{"formula": "Ga3InN4", "sg": "P3m1", "xc": "DFT (PBEsol)", "hole effective mass (harmonic mean over directions) [m_e]": 0.379}
{"formula": "ordered Sn₀.₂Si₀.₈C", "sg": "P3m1", "case": "+1.5% [11-20] uniaxial strain", "xc": "PBE+D3(BJ)", "hole effective mass (harmonic mean over directions) [m_e]": 0.621, "total energy per atom referenced to zero strain [meV/atom]": 3.119, "longitudinal stress in uniaxial tension (+) or compression (−) [GPa]": 5.788}
{"formula": "LaLiSb₂O₇", "sg": "I-4m2", "case": "(001) biaxial strain, ε∥ = -4.5%, ε⊥ = 0", "xc": "SCAN", "remark": "doubtful", "hole effective mass (harmonic mean over directions) [m_e]": 4.335}
{"formula": "PbMg₇Se₆Te₂", "sg": "Amm2", "case": "+2.4% [001] uniaxial strain", "xc": "PBE+D3(BJ)", "hole effective mass (harmonic mean over directions) [m_e]": 2.156, "total energy per atom referenced to zero strain [meV/atom]": 1.003, "longitudinal stress in uniaxial tension (+) or compression (−) [GPa]": 0.463}
{"formula": "gamma-triphosphorus pentanitride", "sg": "Imm2", "xc": "DFT (LDA)", "remark": "doubtful", "hole effective mass (harmonic mean over directions) [m_e]": 0.996}
{"formula": "Al₂GaF₉", "sg": "P4/mmm", "xc": "AM05", "hole effective mass (harmonic mean over directions) [m_e]": 2.622}
{"formula": "CaZn2P2", "sg": "P-3m1", "case": "+2% biaxial strain in the (0001) plane, other dimensions held", "xc": "DFT (LDA)", "hole effective mass (harmonic mean over directions) [m_e]": 0.233, "total energy per atom referenced to zero strain [meV/atom]": 9.113, "average in-plane normal stress (+ tensile, − compressive) [GPa]": 3.858}
{"formula": "BiInCs₂F₆", "sg": "Fm-3m", "xc": "DFT (LDA)", "hole effective mass (harmonic mean over directions) [m_e]": 0.247}